Compound & Symmetry & System & Method & Remark & Result \\
\hline
Ti$_3$MoIr(001) surface & Cmcm & thickness t = 4.4 Å & PBEsol & - & density of states within about 0.2 eV of the Fermi energy 0.916 states/eV per atom \\
Fe2Pt2Ni5 & C2/m & - & r2SCAN & - & density of states within about 0.2 eV of the Fermi energy 0.795 states/eV per atom; electron spin polarization in an energy window around E$_F$ -62.07 %; maximum atom-resolved spin moment 3.164 μB \\
HfNb$_2$Se$_6$ & C2/m & atomically thin sheet, 1L nanosheet & rVV10 & - & density of states within about 0.2 eV of the Fermi energy 0.640 states/eV per atom \\
YbNi$_2$B$_2$C & I4/mmm & - & r2SCAN & doubtful & density of states within about 0.2 eV of the Fermi energy 0.737 states/eV per atom \\
Ti$_2$NbGe$_6$ & - & (001)-oriented slab, approximately 14 Å in thickness, {0001}-oriented in the parent hexagonal frame, zirconium in place of the outermost titanium & HSE06 & - & density of states within about 0.2 eV of the Fermi energy 0.393 states/eV per atom \\
ZrRuSb & F-43m & (110) surface, 19.9 Å film & TM & - & density of states within about 0.2 eV of the Fermi energy 1.187 states/eV per atom \\
CrAl & - & (110)-oriented slab, ~11 Å thick, outermost Al replaced by In & PBEsol & doubtful & density of states within about 0.2 eV of the Fermi energy 0.801 states/eV per atom; electron spin polarization in an energy window around E$_F$ 1.88 %; maximum atom-resolved spin moment 2.151 μB \\
NdCu2In & Fm-3m & (110) surface, 4.7 Å film & r2SCAN & - & density of states within about 0.2 eV of the Fermi energy 1.138 states/eV per atom; electron spin polarization in an energy window around E$_F$ 47.16 %; maximum atom-resolved spin moment 3.214 μB \\
YIr2B2 & Fddd & (010) surface, 6.9 Å film & PBEsol & - & density of states within about 0.2 eV of the Fermi energy 0.506 states/eV per atom \\
LaRuNiAs$_2$(100) surface & P4/nmm & thickness t = 8.5 Å & LDA & - & density of states within about 0.2 eV of the Fermi energy 0.801 states/eV per atom \\
TaPd$_5$Zn$_4$ & P4/mmm & - & r2SCAN & - & density of states within about 0.2 eV of the Fermi energy 0.317 states/eV per atom \\
YIrSi$_3$(100) surface & I4mm & thickness t = 6.2 Å & r2SCAN & - & density of states within about 0.2 eV of the Fermi energy 0.345 states/eV per atom \\
BaCuSn2 & Cmcm & (001) surface, 6.9 Å film & r2SCAN & - & density of states within about 0.2 eV of the Fermi energy 0.736 states/eV per atom \\
TaNi$_4$P$_2$(001) surface & P4$_2$/mnm & thickness t = 5.2 Å & GAM & - & density of states within about 0.2 eV of the Fermi energy 0.889 states/eV per atom \\
Ca$_2$Ir$_2$Ga & Immm & - & OFR2 & - & density of states within about 0.2 eV of the Fermi energy 0.425 states/eV per atom \\
MgMnZn$_6$(010) surface & Amm2 & thickness t = 4.1 Å & PBEsol & - & density of states within about 0.2 eV of the Fermi energy 0.463 states/eV per atom; maximum atom-resolved spin moment 3.209 μB \\
Sc$_2$Ir$_6$B & Fm$\bar{3}$m & - & OFR2 & - & density of states within about 0.2 eV of the Fermi energy 0.446 states/eV per atom \\
Hf$_3$PTe$_3$(010) surface & P2$_1$/m & thickness t = 9.6 Å & HSE06 & - & density of states within about 0.2 eV of the Fermi energy 0.343 states/eV per atom \\
Mn$_2$Co$_2$SiGe(11$\bar{2}$0) surface & P$\bar{6}$m2 & thickness t = 7.9 Å & HSE06 & - & density of states within about 0.2 eV of the Fermi energy 0.250 states/eV per atom; electron spin polarization in an energy window around E$_F$ 10.89 %; maximum atom-resolved spin moment 3.857 μB \\
Mg2NbPd3 & P4/mmm & (110) surface, 8.2 Å film & r2SCAN & - & density of states within about 0.2 eV of the Fermi energy 0.544 states/eV per atom \\
Ta$_5$Nb$_2$Co$_6$(10$\bar{1}$1) surface & R$\bar{3}$m & thickness t = 8.4 Å & r2SCAN & - & density of states within about 0.2 eV of the Fermi energy 1.204 states/eV per atom \\
ScPtSn & P63mc & (11-20) surface, 9.0 Å film & rev-vdW-DF2 & - & density of states within about 0.2 eV of the Fermi energy 0.725 states/eV per atom \\
Sr$_2$RuCuO$_6$ & I4/m & - & r2SCAN & doubtful: it relaxed to a cell whose proportions differ from the given one's by over 8% & density of states within about 0.2 eV of the Fermi energy 0.458 states/eV per atom; electron spin polarization in an energy window around E$_F$ 48.46 %; Hill shear modulus 52.20 GPa; polycrystalline Young's modulus (Hill) 140.6 GPa; elastic stiffness coefficient c$_{11}$ 257.9 GPa; elastic stiffness coefficient c$_{12}$ 86.59 GPa \\
Co$_3$Pt$_5$(110) surface & P4/mmm & thickness t = 5.7 Å & PBEsol & - & density of states within about 0.2 eV of the Fermi energy 1.487 states/eV per atom; electron spin polarization in an energy window around E$_F$ -44.91 %; maximum atom-resolved spin moment 2.092 μB \\